| Crystal | System | Functional | Remark | Result |
|---|---|---|---|---|
| bare Mo(110) | reaction HexSH → C6H13S* + H* (by S-H scission; HexSH = hexanethiol), 1.12 nm² cell, gas at 10 Pa | transition-state theory on rev-vdW-DF2//r²SCAN+rVV10 | this method missed its lab check on sticking probabilities; an upper limit; no saddle was found | log10 of the reaction probability at 250 °C 0.0 |
| bare TiN(100) | reaction Mo(PhEt)2 → C16H19Mo* + H* (by C-H scission, on the surface's metal atoms; Mo(PhEt)2 = bis(ethylbenzene)molybdenum) at a full inhibitor layer of pyridine (bound by pyridine → C5H4N* + ½ H2; 4.5 per nm²), 1.78 nm² cell, gas at 10 Pa | transition-state theory on rev-vdW-DF2//r²SCAN+rVV10 | not checked against measurements; a structure isn't fully relaxed; its electronic state is in doubt; other bonds change too; the inhibitors move aside, over an unknown barrier; with estimated vibrations | log10 of the reaction probability at 250 °C -25.0 |
| bare W(110) | reaction Mo(CO)6 → Mo(CO)5* + CO* at a full inhibitor layer of 1-hexyne (bound by BuCCH → C6H9* + ½ H2; 5.4 per nm²), less one molecule per cell,, 1.48 nm² cell, gas at 10 Pa | transition-state theory on rev-vdW-DF2//r²SCAN+rVV10 | not checked against measurements; a structure isn't fully relaxed; an upper limit; from a constrained structure, not a true saddle; other bonds change too; the top may be a constrained point on the way into the layer; the true top may be higher; with estimated vibrations | log10 of the reaction probability at 250 °C -23.4 |
| gas-phase reaction Si(CH3)3(N(CH3)2) + SiH(NH2)3 → SiH(CH3)3 + Si(NH2)3(N(CH3)2) | second reactant: a molecular model of a hydride on nitride; surface modeled: silicon nitride | transition-state theory with Eckart tunneling on ωB97M-V//ωB97X-D3(BJ) | not checked against measurements | log10 of the reaction efficiency k/k_coll at 100 °C in the high-pressure limit -21.9; log10 of the reaction efficiency k/k_coll at 200 °C in the high-pressure limit -18.9; log10 of the reaction efficiency k/k_coll at 300 °C in the high-pressure limit -17.0; log10 of the reaction efficiency k/k_coll at 400 °C in the high-pressure limit -15.6 |
| Ru(0001) (clean surface) | reaction [C4H10O3P]* + MoCl5 → Cl* + [C4H10O3P]MoCl4* at a full inhibitor layer of butylphosphonic acid (bound by BuPO3H2 → PC4H10O3* + ½ H2; 5.7 per nm²), less one molecule per cell,, 1.57 nm² periodic slab, gas held at 10 Pa | transition-state theory on optB88-vdW//r²SCAN+rVV10 | not checked against measurements; each molecule is taken to wait as the bound ion; from a constrained structure, not a true saddle; includes a rearrangement of the surface; the reference layer relaxed to a lower form; the top may be a constrained point on the way into the layer; with estimated vibrations | log10 of the reaction probability at 400 °C -0.3 |
| a-SiO₂ slab with 4.1 surface OH per nm² | reaction [C5H13O2Si]* + Ru(PhEt)(Et-chd) → [C5H13O2Si]Ru(PhEt)* + Et-chd (Ru(PhEt)(Et-chd) = (1-ethyl-1,4-cyclohexadiene)(ethylbenzene)ruthenium) at a full inhibitor layer of trimethoxy(propyl)silane (bound by Si(nPr)(OMe)3 + H* → SiC5H13O2* + CH4O; 2.8 per nm²), 1.45 nm² periodic slab, gas held at 10 Pa | transition-state theory on r²SCAN+rVV10 | not checked against measurements; from a constrained structure, not a true saddle; one patch of a glass that a learned potential made; the constraint may raise the top; the slab has a lower form; the true top may be higher; with estimated vibrations | log10 of the reaction probability at 250 °C -30.3 |
| hydroxylated (1̄11) surface of monoclinic ZrO₂, with 4.5 bridging OH groups per nm² | reaction [C4H9S]* + MoCl5 → Cl* + [C4H9S]MoCl4 at a full inhibitor layer of butanethiol (bound by BuSH + OH* → C4H9S* + H2O; 3.0 per nm²), less one molecule per cell,, 1.33 nm² periodic slab, gas held at 10 Pa | transition-state theory on rev-vdW-DF2//r²SCAN+rVV10 | not checked against measurements; no saddle was found; the products lie above the transition state; with estimated vibrations | log10 of the reaction probability at 400 °C 0.0 |